When an adlayer of PF3 on Ni(111) (0.85 nm² cell) is calculated with optB88-vdW//rev-vdW-DF2 (remark: not checked against measurements), the E_ads per adsorbate at 1.2 nm⁻² (average, negative = bound) is -1.43 eV, the E_ads per adsorbate at 2.4 nm⁻² (average, negative = bound) is -1.45 eV, the E_ads per adsorbate at 3.5 nm⁻² (average, negative = bound) is -1.48 eV, the E_ads per adsorbate at 4.7 nm⁻² (average, negative = bound) is -1.51 eV and the E_ads per adsorbate at 5.9 nm⁻² (average, negative = bound) is -1.04 eV.
We ran r²SCAN+rVV10//rev-vdW-DF2 on an adlayer of CO on Mo(110) (1.12 nm² cell) (remark: a forced packing, past saturation; lies above a mixture of thinner and denser layers in rev-vdW-DF2) and found that its E_ads per adsorbate at 15.2 nm⁻² (average, negative = bound) is -1.54 eV.
When an adlayer of cymene on Ru(10-11) (1.59 nm² cell, cymene: p-cymene) is calculated with optB88-vdW//rev-vdW-DF2 (remark: not checked against measurements; a forced packing, past saturation), the E_ads per adsorbate at 2.5 nm⁻² (average, negative = bound) is -1.65 eV.
When a cod adlayer on Rh(211) (1.78 nm² cell, cod: 1,5-cyclooctadiene) is calculated with rev-vdW-DF2 (remark: not checked against measurements), the E_ads per adsorbate at 0.6 nm⁻² (average, negative = bound) is -2.71 eV, the E_ads per adsorbate at 1.1 nm⁻² (average, negative = bound) is -2.69 eV, the E_ads per adsorbate at 1.7 nm⁻² (average, negative = bound) is -2.51 eV, the E_ads per adsorbate at 2.2 nm⁻² (average, negative = bound) is -2.40 eV and the E_ads per adsorbate at 2.8 nm⁻² (average, negative = bound) is -2.02 eV.
When an adlayer of NO on N/Ti-terminated TiN(100) (1.07 nm² cell) is calculated with RPBE//rev-vdW-DF2 (remark: not checked against measurements; the surface itself rearranges), the E_ads per adsorbate at 13.0 nm⁻² (average, negative = bound) is -0.91 eV and the E_ads per adsorbate at 14.9 nm⁻² (average, negative = bound) is -0.75 eV.
When chd (1,3-cyclohexadiene) adsorbed on Ir(211) (1.82 nm² cell, chd: 1,3-cyclohexadiene) is calculated with optB88-vdW//rev-vdW-DF2 (remark: not checked against measurements; a forced packing, past saturation), the E_ads per adsorbate at 4.4 nm⁻² (average, negative = bound) is -1.00 eV.
We ran RPBE//rev-vdW-DF2 on PF3 adsorbed on Ru/Si-terminated CsCl-type RuSi(110) (cell cross-section 0.97 nm^2) (remark: not checked against measurements; at best metastable in rev-vdW-DF2; a forced packing, past saturation) and found that its E_ads per adsorbate at 7.2 nm⁻² (average, negative = bound) is 0.85 eV.
When an adlayer of NO on the Si termination of Mo5Si3(110) (cell cross-section 1.01 nm^2) is calculated with optB88-vdW//rev-vdW-DF2 (remark: not checked against measurements; the surface itself rearranges), the E_ads per adsorbate at 9.9 nm⁻² (average, negative = bound) is -2.01 eV and the E_ads per adsorbate at 10.9 nm⁻² (average, negative = bound) is -1.95 eV.
We ran r²SCAN+rVV10//rev-vdW-DF2 on the NH3 adsorbate layer on the Si termination of ZrSi2(021) (axis convention c < a < b) (cell cross-section 0.92 nm^2) (remark: not checked against measurements) and found that its E_ads per adsorbate at 1.1 nm⁻² (average, negative = bound) is -1.02 eV, its E_ads per adsorbate at 2.2 nm⁻² (average, negative = bound) is -0.92 eV, its E_ads per adsorbate at 3.3 nm⁻² (average, negative = bound) is -0.82 eV, its E_ads per adsorbate at 4.4 nm⁻² (average, negative = bound) is -0.74 eV, its E_ads per adsorbate at 5.5 nm⁻² (average, negative = bound) is -0.64 eV and its E_ads per adsorbate at 6.6 nm⁻² (average, negative = bound) is -0.56 eV.
When an adlayer of C2H4 on Si-terminated MnP-type RhSi(011) (axes b < a < c) (1.58 nm² cell) is calculated with rev-vdW-DF2 (remark: not checked against measurements; a forced packing, past saturation), the E_ads per adsorbate at 6.3 nm⁻² (average, negative = bound) is -0.68 eV and the E_ads per adsorbate at 7.6 nm⁻² (average, negative = bound) is 0.23 eV.
We ran r²SCAN+rVV10//rev-vdW-DF2 on an adlayer of tmeda on Co(0001) (0.85 nm² cell, tmeda: tetramethylethylenediamine) (remark: not checked against measurements) and found that its E_ads per adsorbate at 1.2 nm⁻² (average, negative = bound) is -1.78 eV and its E_ads per adsorbate at 2.4 nm⁻² (average, negative = bound) is -1.24 eV.
When an adlayer of NH3 on Si/Ti-terminated C54-TiSi2(131) (axes a < b < c) (1.11 nm² cell) is calculated with rev-vdW-DF2 (remark: not checked against measurements; at best metastable in rev-vdW-DF2; a forced packing, past saturation), the E_ads per adsorbate at 7.2 nm⁻² (average, negative = bound) is -0.56 eV.